Task: estimate the ωB97M-V//ωB97X-D3(BJ) result for the gas-phase dissociative ionization e⁻ + Si(NEtMe)(OMe)3 → Si(NEtMe)(OMe)2 + OCH3⁺ (rearranged) + 2 e⁻ (remark: not checked against measurements).
Answer: 0 K thermochemical threshold energy 12.47 eV